DFT results

Calculations on a shorted capacitor of wurtzite Zn0.67Mg0.33O (0001) between Al(111) electrodes (8 cation planes thick, ordered alloy with zigzag chains of the rarer cation, fcc Al strained to fit the film, single domain, planes counted from the interface that the polarization points away from) with r²SCAN+rVV10 (remark: not checked against measurements; an electrode reconstructed; an interface reacted) yield an out-of-plane polar cation–anion displacement δ_z in cation plane 7 of 0.66 Å and an out-of-plane polar cation–anion displacement δ_z in cation plane 8 of -1.15 Å.

With HSE06 ΔSCF on r²SCAN+rVV10 geometries, we obtain for a Ta atom (bonded to 5 N) of gaseous pentakis(dimethylamido)tantalum (Ta(NMe2)5) (isolated molecule) (remark: its lab check passed, but lacked some of these elements; its calibration, in a metal, may not carry over; less sure for a transition metal in a compound) a Ta 4f7/2 ionization potential (IP, relative to vacuum, aligned to one experimental line) of 29.34 eV.

With r²SCAN-D4//ωB97X-D3(BJ), we obtain for gaseous CF3CH2OH (name: 2,2,2-trifluoroethanol) (remark: not checked against measurements; the ion is at best metastable) an adiabatic electron affinity (anion is a weakly bound complex of fragments) of -0.04 eV and a vertical detachment energy of the anion (weakly bound fragments) of 3.93 eV.

Calculations on the aqueous conversion of [SbF3(H2O)2] (roughly square pyramidal, singlet) to [SbF3] (trigonal pyramidal, singlet) (balanced by liquid water) with r²SCAN-D4/SMD//B3LYP-D4 with no outer waters (remark: not checked against measurements) yield a ΔG°(25 °C) of -0.9 kJ mol⁻¹.